Calculated properties

We ran r2SCAN on the C vacancy at the C core of the Frank partial of vacancy type in SiC in P63mc (4H polytype, Burgers vector 1/4[0001], line along ⟨11-20⟩, fault plane (0001), lowest core structure found, one defect per 12.3 Å of line) (remark: this method missed its lab check in Si; may include the metastable core's own relaxation) and found that its defect–dislocation binding energy at E_F = E_V + 0.57 eV, positive for attraction is 3.46 eV and its defect–dislocation binding energy at E_F = E_V + 1.74 eV, positive for attraction is 4.68 eV.